Calculated properties

gas-phase Si₂H₆ activation by Ir(acac)(CO)₂ via oxidative addition to form Ir(SiH₃)₂(acac)(CO)₂, acac: acetylacetonate by PBE0-D3(BJ)//ωB97X-D3(BJ) (remark: the same calculation in ωB97M-V missed its lab check on transition metals' reaction enthalpies) => reaction enthalpy at 298 K -61.7 kJ/mol
gas-phase reaction RhF₆ + N₂H₄ → Rh(NH₂NH)F₅ + HF by ωB97M-V//ωB97X-D3(BJ) (remark: this method missed its lab check on transition metals' reaction enthalpies; a species has a lower, rearranged form; a species is a high-lying quartet, not what would really form) => reaction enthalpy at 298 K -320.2 kJ/mol, Gibbs energy of reaction at 100 °C and 1 bar -327.5 kJ/mol, Gibbs energy of reaction at 200 °C and 1 bar -329.5 kJ/mol, Gibbs energy of reaction at 300 °C and 1 bar -331.9 kJ/mol, Gibbs energy of reaction at 400 °C and 1 bar -334.4 kJ/mol
vapor-phase oxidative addition (OA) step Ni(CO)₃ + SiH₂Cl₂ → Ni(SiH₂Cl)Cl(CO)₃ by ωB97M-V//ωB97X-D3(BJ) (remark: this method missed its lab check on transition metals' reaction enthalpies; a species has a lower, rearranged form; the path may end in a higher isomer of the product) => reaction enthalpy at 298 K 61.0 kJ/mol, Gibbs energy of reaction at 100 °C and 1 bar 121.1 kJ/mol, Gibbs energy of reaction at 200 °C and 1 bar 138.2 kJ/mol, Gibbs energy of reaction at 300 °C and 1 bar 155.2 kJ/mol, Gibbs energy of reaction at 400 °C and 1 bar 172.2 kJ/mol
gas-phase reaction SnMe3(OiPr) → SnMe3(OH) + propene by r2SCAN-D4//PBE0-D3(BJ) (remark: not checked against measurements) => reaction enthalpy at 298 K 63.8 kJ/mol
the gas-phase ligand exchange CuCl + SiH3N(CH3)2 → Cu(N(CH3)2) + SiH3Cl by CCSD(T)//ωB97X-D3(BJ) (remark: not checked against measurements) => reaction enthalpy at 298 K 100.9 kJ/mol
the gas-phase reaction HN(CH3)2 + Si(O)(OSiH3)3 → CH3NHCH2 + Si(OH)(OSiH3)3, second reactant: a molecular model of a non-bridging oxygen, which is an Si-O radical; surface modeled: silica by ωB97M-V//ωB97X-D3(BJ) (remark: not checked against measurements) => reaction enthalpy at 298 K -125.1 kJ/mol, Gibbs energy of reaction at 100 °C and 1 bar -126.3 kJ/mol, Gibbs energy of reaction at 200 °C and 1 bar -127.3 kJ/mol, Gibbs energy of reaction at 300 °C and 1 bar -128.6 kJ/mol, Gibbs energy of reaction at 400 °C and 1 bar -130.1 kJ/mol
gas-phase reaction HfCpCl3 + Si(NH2)(OSiH3)3 → Hf(NHSi(OSiH3)3)Cl3 + CpH, second reactant: a molecular model of an amino group on oxide; surface modeled: silicon oxynitride by PW6B95-D3(BJ)//ωB97X-D3(BJ) (remark: not checked against measurements; the new group bends back onto the metal, which a surface may not allow) => reaction enthalpy at 298 K 45.7 kJ/mol
gas-phase reaction InMe2(NEt2) → InHMe2 + EtN=CHMe by PBE0-D3(BJ) (remark: not checked against measurements) => reaction enthalpy at 298 K 95.5 kJ/mol, reaction entropy at 298 K and 1 bar 181 J/(mol K)
the gas-phase addition MoO2F2 + H2O → MoO(OH)2F2 by CCSD(T)//ωB97X-D3(BJ) (remark: not checked against measurements) => reaction enthalpy at 298 K 0.5 kJ/mol
gas-phase reaction RuO4 + Si(OOH)(OSiH3)3 → RuO3(OOSi(OSiH3)3)(OH), second reactant: a molecular model of a hydroperoxide; surface modeled: silica by r2SCAN-D4//ωB97X-D3(BJ) (remark: not checked against measurements; a species has a lower, rearranged form) => reaction enthalpy at 298 K 38.2 kJ/mol
InCl₃ + Al(C₂H₅)₃ → In(C₂H₅)Cl₂ + Al(C₂H₅)₂Cl (gas-phase ligand exchange) by CCSD(T)//ωB97X-D3(BJ) (remark: not checked against measurements) => reaction enthalpy at 298 K -82.5 kJ/mol
gas-phase reaction Hf(NMe2)4 + NH3 → Hf(NH2)(NMe2)3 + HNMe2 by r2SCAN-D4//PBE0-D3(BJ) (remark: not checked against measurements) => reaction enthalpy at 298 K 5.5 kJ/mol
AlF₃ + BH₃ → AlHF₂ + BH₂F (gas-phase ligand exchange) by ωB97M-V//ωB97X-D3(BJ) (remark: not checked against measurements) => reaction enthalpy at 298 K 13.1 kJ/mol, Gibbs energy of reaction at 100 °C and 1 bar 5.2 kJ/mol, Gibbs energy of reaction at 200 °C and 1 bar 3.2 kJ/mol, Gibbs energy of reaction at 300 °C and 1 bar 1.3 kJ/mol, Gibbs energy of reaction at 400 °C and 1 bar -0.6 kJ/mol
gas-phase conversion of MoOCl₃ to MoO(SiH₃)Cl₂ via silylation by Si₂H₆ with release of SiH₃Cl by ωB97M-V//ωB97X-D3(BJ) (remark: not checked against measurements) => reaction enthalpy at 298 K -37.7 kJ/mol, Gibbs energy of reaction at 100 °C and 1 bar -36.8 kJ/mol, Gibbs energy of reaction at 200 °C and 1 bar -36.4 kJ/mol, Gibbs energy of reaction at 300 °C and 1 bar -36.0 kJ/mol, Gibbs energy of reaction at 400 °C and 1 bar -35.6 kJ/mol
gas-phase reaction Mo(CO)5 + SiH3NHSiH3 → MoH(N(SiH3)2)(CO)5, second reactant: a molecular model of an imide bridge; surface modeled: silicon nitride by PBE0-D3(BJ)//ωB97X-D3(BJ) (remark: not checked against measurements; the product's new H bridges the metal and a ligand's carbon) => reaction enthalpy at 298 K 53.1 kJ/mol
gas-phase reaction Hf(CH3O)(MeCp)2(CH3) + cyclo[NHSiH2NHSiH2] → Hf(cyclo[NSiH2NHSiH2])(CH3O)(MeCp)(CH3) + MeCpH, second reactant: a molecular model of a silazane ring of two Si; surface modeled: silicon nitride; MeCpH: 1-methylcyclopentadiene by r2SCAN-D4//ωB97X-D3(BJ) (remark: not checked against measurements; a structure keeps a stray imaginary mode) => reaction enthalpy at 298 K 33.7 kJ/mol
gas-phase reaction Al(CH3CH(CH2)CH3)2Cp → Al(CH3CH(CH2)CH3)Cp + CH3CH(CH2)CH3 by CCSD(T)//PBE0-D3(BJ) (remark: not checked against measurements) => reaction enthalpy at 298 K 308.6 kJ/mol
gas-phase reaction Al(CH3CH(CH3)O)(CH3)2 + Si(OH)(CH3)(OSiH3)2 → Al(OSi(CH3)(OSiH3)2)(CH3CH(CH3)O)(CH3) + CH4, second reactant: a molecular model of a silanol beside a methyl; surface modeled: a low-k organosilicate by PBE0-D3(BJ)//ωB97X-D3(BJ) (remark: not checked against measurements; the new group bends back onto the metal, which a surface may not allow) => reaction enthalpy at 298 K -177.3 kJ/mol
the gas-phase reaction Hf(CH3O)3Cp + SiH3NHSiH3 → Hf(N(SiH3)2)(CH3O)2Cp + CH3OH, second reactant: a molecular model of an imide bridge; surface modeled: silicon nitride by PBE0-D3(BJ)//ωB97X-D3(BJ) (remark: not checked against measurements) => reaction enthalpy at 298 K 32.3 kJ/mol
the gas-phase reaction SnCl4 + H2O → SnCl3(OH) + HCl by PBE0-D3(BJ) (remark: not checked against measurements) => reaction enthalpy at 298 K 58.7 kJ/mol, reaction entropy at 298 K and 1 bar 28 J/(mol K)
gas-phase reaction Ta(OtBu)5 + H2O → Ta(OH)(OtBu)4 + tBuOH by r2SCAN-D4//PBE0-D3(BJ) (remark: not checked against measurements) => reaction enthalpy at 298 K -0.4 kJ/mol
gas-phase reaction PdCp(allyl) + NH3 → Pd(allyl)(NH2) + CpH by r2SCAN-D4//PBE0-D3(BJ) (remark: not checked against measurements) => reaction enthalpy at 298 K 124.3 kJ/mol
gas-phase reaction B(OMe)3 → BH(OMe)2 + HCHO by CCSD(T)//PBE0-D3(BJ) (remark: not checked against measurements) => reaction enthalpy at 298 K 206.6 kJ/mol
the gas-phase reaction SeEt2 → SeHEt + C2H4 by CCSD(T)//PBE0-D3(BJ) (remark: not checked against measurements) => reaction enthalpy at 298 K 91.6 kJ/mol
the gas-phase insertion YCl3 + SiH2 → Y(SiH2Cl)Cl2 by PBE0-D3(BJ)//ωB97X-D3(BJ) (remark: the same calculation in ωB97M-V missed its lab check on transition metals' reaction enthalpies; the bond is only partly broken in the product) => reaction enthalpy at 298 K -176.3 kJ/mol
gas-phase oxidative addition of H₂O to Rh(Me-amd)(CO) to give RhH(Me-amd)(OH)(CO), Me-amd: N,N'-dimethylacetamidinate by ωB97M-V//ωB97X-D3(BJ) (remark: this method missed its lab check on transition metals' reaction enthalpies) => reaction enthalpy at 298 K -27.8 kJ/mol, Gibbs energy of reaction at 100 °C and 1 bar 29.1 kJ/mol, Gibbs energy of reaction at 200 °C and 1 bar 44.4 kJ/mol, Gibbs energy of reaction at 300 °C and 1 bar 59.5 kJ/mol, Gibbs energy of reaction at 400 °C and 1 bar 74.3 kJ/mol
gas-phase insertion pathway from Ga(CH₃)₃ + SiH₂ to Ga(SiH₂CH₃)(CH₃)₂ by r2SCAN-D4//ωB97X-D3(BJ) => reaction enthalpy at 298 K -266.3 kJ/mol
gas-phase reaction V(O)Et3 → V(O)HEt2 + C2H4 by CCSD(T)//PBE0-D3(BJ) (remark: not checked against measurements) => reaction enthalpy at 298 K 105.1 kJ/mol
TiCl₄ + SiH₂Cl₂ → TiHCl₃ + SiHCl₃ (gas-phase ligand exchange) by ωB97M-V//ωB97X-D3(BJ) (remark: not checked against measurements) => reaction enthalpy at 298 K 65.4 kJ/mol, Gibbs energy of reaction at 100 °C and 1 bar 60.9 kJ/mol, Gibbs energy of reaction at 200 °C and 1 bar 59.6 kJ/mol, Gibbs energy of reaction at 300 °C and 1 bar 58.2 kJ/mol, Gibbs energy of reaction at 400 °C and 1 bar 56.7 kJ/mol
gas-phase reaction BH2Et → BH + C2H6 by r2SCAN-D4//PBE0-D3(BJ) (remark: not checked against measurements; the program warned about an electronic state) => reaction enthalpy at 298 K 372.9 kJ/mol
gas-phase reaction InMe2(OiPr) + H2O → InMe2(OH) + iPrOH by ωB97M(2)//PBE0-D3(BJ) (remark: not checked against measurements) => reaction enthalpy at 298 K 2.9 kJ/mol
gas-phase reaction Al(Me-amd)(CH3)2 → Al(CH3)2 + Me-amd, Me-amd: N,N'-dimethylacetamidinate by CCSD(T)//PBE0-D3(BJ) (remark: not checked against measurements; the program warned about an electronic state) => reaction enthalpy at 298 K 519.4 kJ/mol